compound  space group  method  result
monoclinic Ce2 Cl2 O7 Ta2  C2/m, no. 12  r2SCAN+U  second-order elastic constant C11 176 GPa; second-order elastic constant C12 68.2 GPa; second-order elastic constant C13 109 GPa; second-order elastic constant C22 332 GPa; second-order elastic constant C23 88.4 GPa; second-order elastic constant C33 234 GPa
hexagonal Ga1 Ir1 La1  P6̄2m, no. 189  r²SCAN  second-order elastic constant C11 92.6 GPa; second-order elastic constant C12 76.2 GPa; second-order elastic constant C13 110 GPa; second-order elastic constant C33 142 GPa; second-order elastic constant C44 42.4 GPa